First-principles data

With r2SCAN+rVV10 on rev-vdW-DF2 geometries, we obtain for an ordered monolayer of the carboxylic acid C11H5F17O2 (R-COOH → RCOO* + H*, R = 1H,1H,2H,2H-perfluorodecyl, H* on a surface anion) on clean (111) facet of Cu2O (remark: not checked against measurements; a non-stoichiometric surface may be more stable; a small difference, which magnifies errors; at one density or more, includes a rearrangement of the surface; at one density or more, protons moved, so the layer isn't quite the equation's product) a reaction energy ΔEr per molecule inserted into the monolayer (from 2.15 to 3.23 molecules/nm², negative if downhill) of -2.7 eV.
With ωB97X-D3(BJ), we obtain for gaseous Mo(C6H6)2⁺ (doublet, cation of: bis(benzene)molybdenum) a zero point energy (ZPE) of 5.654 eV.